First-principles data

Formula; Symmetry; Functional; Result
SnTe5; C2/m; r2SCAN+rVV10; "imaginary part of the interband dielectric function at 0.5 eV 2.7; imaginary part of the interband dielectric function at 0.75 eV 10; imaginary part of the interband dielectric function at 1 eV 29; imaginary part of the interband dielectric function at 1.25 eV 24; imaginary part of the interband dielectric function at 1.5 eV 14; imaginary part of the interband dielectric function at 2 eV 28"
La5Au4In; P4/mmm; r²SCAN; "imaginary part of the interband dielectric function at 3 eV 5.7; imaginary part of the interband dielectric function at 5 eV 8.0"
ordered Zn7Ga0.5Al0.5; P4/mmm; r²SCAN; "imaginary part of the interband dielectric function at 3 eV 14; imaginary part of the interband dielectric function at 5 eV 1.6"
Sc3RhSi3; C2/m; r²SCAN; "imaginary part of the interband dielectric function at 3 eV 14; imaginary part of the interband dielectric function at 5 eV 10"
Pd8Pt2In; C2/m; r²SCAN; "imaginary part of the interband dielectric function at 0.5 eV 144; imaginary part of the interband dielectric function at 0.75 eV 81; imaginary part of the interband dielectric function at 1 eV 55; imaginary part of the interband dielectric function at 1.25 eV 39; imaginary part of the interband dielectric function at 1.5 eV 29; imaginary part of the interband dielectric function at 2 eV 18"
BaMg4Ag4; I4/m; r²SCAN; "imaginary part of the interband dielectric function at 3 eV 4.6; imaginary part of the interband dielectric function at 5 eV 2.6"
YMnCoP2; I-4m2; r²SCAN; "imaginary part of the interband dielectric function at 0.5 eV 32; imaginary part of the interband dielectric function at 0.75 eV 28; imaginary part of the interband dielectric function at 1 eV 25; imaginary part of the interband dielectric function at 1.25 eV 21; imaginary part of the interband dielectric function at 1.5 eV 22; imaginary part of the interband dielectric function at 2 eV 16"
TaNb4Al; C2/m; r²SCAN; "imaginary part of the interband dielectric function at 0.5 eV 104; imaginary part of the interband dielectric function at 0.75 eV 76; imaginary part of the interband dielectric function at 1 eV 49; imaginary part of the interband dielectric function at 1.25 eV 43; imaginary part of the interband dielectric function at 1.5 eV 39; imaginary part of the interband dielectric function at 2 eV 27"
La4As3Te; Pmmm; r2SCAN+rVV10; "imaginary part of the interband dielectric function at 0.5 eV 4.5; imaginary part of the interband dielectric function at 0.75 eV 1.1; imaginary part of the interband dielectric function at 1 eV 0.48; imaginary part of the interband dielectric function at 1.25 eV 0.66; imaginary part of the interband dielectric function at 1.5 eV 2.0; imaginary part of the interband dielectric function at 2 eV 6.5"
Pd4PtBi2; C2/m; r²SCAN; "imaginary part of the interband dielectric function at 3 eV 11; imaginary part of the interband dielectric function at 5 eV 7.2"
Sr2Au4GaAl3; P-4m2; r²SCAN; "imaginary part of the interband dielectric function at 0.5 eV 94; imaginary part of the interband dielectric function at 0.75 eV 63; imaginary part of the interband dielectric function at 1 eV 39; imaginary part of the interband dielectric function at 1.25 eV 31; imaginary part of the interband dielectric function at 1.5 eV 24; imaginary part of the interband dielectric function at 2 eV 18"
Ba2NpRuO6; Fm-3m; r2SCAN+U; "imaginary part of the interband dielectric function at 0.5 eV 27; imaginary part of the interband dielectric function at 0.75 eV 3.2; imaginary part of the interband dielectric function at 1 eV 3.3; imaginary part of the interband dielectric function at 1.25 eV 5.3; imaginary part of the interband dielectric function at 1.5 eV 5.6; imaginary part of the interband dielectric function at 2 eV 0.33"
Ca2Mg3Zn3Ge3; P-62m; r²SCAN; "imaginary part of the interband dielectric function at 3 eV 20; imaginary part of the interband dielectric function at 5 eV 5.8"
Mg3Au4In7; C2/m; r²SCAN; "imaginary part of the interband dielectric function at 0.5 eV 151; imaginary part of the interband dielectric function at 0.75 eV 89; imaginary part of the interband dielectric function at 1 eV 59; imaginary part of the interband dielectric function at 1.25 eV 47; imaginary part of the interband dielectric function at 1.5 eV 39; imaginary part of the interband dielectric function at 2 eV 22"
AgCoSe2; P21/m; r²SCAN; "imaginary part of the interband dielectric function at 0.5 eV 0.01; imaginary part of the interband dielectric function at 0.75 eV 0.14; imaginary part of the interband dielectric function at 1 eV 4.2; imaginary part of the interband dielectric function at 1.25 eV 11; imaginary part of the interband dielectric function at 1.5 eV 12; imaginary part of the interband dielectric function at 2 eV 15"
Ba2RhCu2; R-3m; r2SCAN+rVV10; "imaginary part of the interband dielectric function at 3 eV 6.9; imaginary part of the interband dielectric function at 5 eV 3.6"